compound & system & method & remark & decimal log of the ratio of uptake rates on oxidized TiN and on SiO2 at 250 °C \\
\hline
TiN(111) with a monolayer of O occupying the next N sites and an H:O ratio of 1:3 in that layer, versus amorphous SiO2 with 4.1 OH per nm² & initial uptake of MoCl5 after the inhibitor (dimethylamino)trimethylsilane (100 Pa; a layer with a one-molecule gap in each cell wherever it stays), 10 Pa precursor partial pressure & transition-state theory on optB88-vdW//r2SCAN+rVV10 (no better than guessing on published processes) & r2SCAN+rVV10 missed its lab check on sticking probabilities; first steps on ideal surfaces, not a film's selectivity; one patch of a glass that a learned potential made; the slab has a lower form; this approach missed its lab check on selectivity; uptake on oxidised TiN is rough & 5.6 \\